Simulation summary

r2SCAN predicts that SrGaSi (space group Pmmm) has a V_zz(Ga) of -1.00 ×10²¹ V/m², an asymmetry parameter of the electric field gradient at Ga of 0.12, a magnitude of the Ga quadrupole coupling constant of 4.13 MHz, a highest NQR transition frequency for Ga of 2.07 MHz, a V_zz(Si) of -1.55 ×10²¹ V/m² and an asymmetry parameter of the electric field gradient at Si of 0.54.
r2SCAN+rVV10 predicts that the cesium silver cerium chloride CsAgCeCl6 (space group P-31c) has a V_zz(Cs) of -6.66 ×10²¹ V/m², an asymmetry parameter of the electric field gradient at Cs of 0.00, a magnitude of the Cs quadrupole coupling constant of 0.552 MHz, a highest NQR transition frequency for Cs of 0.118 MHz, a V_zz(Ag) of 0.80 ×10²¹ V/m² and an asymmetry parameter of the electric field gradient at Ag of 0.00.
r2SCAN+U gives the yttrium cobalt iron oxide YCoFeO5 (space group P2_1/c) a V_zz(Fe) of 5.67 ×10²¹ V/m² and an asymmetry parameter of the electric field gradient at Fe of 0.25.
r2SCAN gives BiRhTeO6 (space group P-31c) a V_zz(Te) of 5.75 ×10²¹ V/m², an asymmetry parameter of the electric field gradient at Te of 0.00, a V_zz(O) of -12.1 ×10²¹ V/m², an asymmetry parameter of the electric field gradient at O of 0.55, a magnitude of the O quadrupole coupling constant of 7.46 MHz and a highest NQR transition frequency for O of 2.13 MHz.
r2SCAN gives InSnF7 (space group P21/c) a V_zz(In) of -3.85 ×10²¹ V/m², an asymmetry parameter of the electric field gradient at In of 0.74, a magnitude of the In quadrupole coupling constant of 71.9 MHz, a highest NQR transition frequency for In of 11.4 MHz, a V_zz(Sn) of -2.32 ×10²¹ V/m² and an asymmetry parameter of the electric field gradient at Sn of 0.56.
r2SCAN gives Rb2Mo3O9(SeO3) (space group P6_3) a V_zz(Mo) of 7.82 ×10²¹ V/m², an asymmetry parameter of the electric field gradient at Mo of 0.40, a magnitude of the Mo quadrupole coupling constant of 4.16 MHz, a highest NQR transition frequency for Mo of 1.21 MHz, a V_zz(Se) of -37.7 ×10²¹ V/m² and an asymmetry parameter of the electric field gradient at Se of 0.00.
r2SCAN gives Ni2PdZn8 intermetallic (space group Cmmm) a V_zz(Ni) of -0.79 ×10²¹ V/m², an asymmetry parameter of the electric field gradient at Ni of 0.08, a magnitude of the Ni quadrupole coupling constant of 3.10 MHz, a highest NQR transition frequency for Ni of 1.55 MHz, a V_zz(Pd) of -4.68 ×10²¹ V/m² and an asymmetry parameter of the electric field gradient at Pd of 0.32.
r2SCAN gives the copper scandium tin selenide CuScSnSe3 (space group P2_1/m) a V_zz(Cu) of 1.36 ×10²¹ V/m², an asymmetry parameter of the electric field gradient at Cu of 0.27, a magnitude of the Cu quadrupole coupling constant of 7.26 MHz, a highest NQR transition frequency for Cu of 3.67 MHz, a V_zz(Sc) of 0.99 ×10²¹ V/m² and an asymmetry parameter of the electric field gradient at Sc of 0.93.
r2SCAN gives BiCmV2O8 (space group I-4m2) a V_zz(Bi) of 8.90 ×10²¹ V/m², an asymmetry parameter of the electric field gradient at Bi of 0.00, a magnitude of the Bi quadrupole coupling constant of 90.8 MHz and a highest NQR transition frequency for Bi of 15.1 MHz.
r2SCAN+rVV10 gives YPSe4 (space group P-1) a V_zz(Y) of -3.55 ×10²¹ V/m², an asymmetry parameter of the electric field gradient at Y of 0.68, a V_zz(P) of -1.56 ×10²¹ V/m² and an asymmetry parameter of the electric field gradient at P of 0.42.
r2SCAN+rVV10 predicts that YbIF (space group P-62m) has a V_zz(I) of -24.1 ×10²¹ V/m², an asymmetry parameter of the electric field gradient at I of 0.44, a magnitude of the I quadrupole coupling constant of 400 MHz, a highest NQR transition frequency for I of 116 MHz, a V_zz(F) of 2.44 ×10²¹ V/m² and an asymmetry parameter of the electric field gradient at F of 0.60.
r2SCAN gives Sc8Ru2Au intermetallic (space group Imm2) a V_zz(Ru) of 10.6 ×10²¹ V/m², an asymmetry parameter of the electric field gradient at Ru of 0.16, a magnitude of the Ru quadrupole coupling constant of 118 MHz and a highest NQR transition frequency for Ru of 35.3 MHz.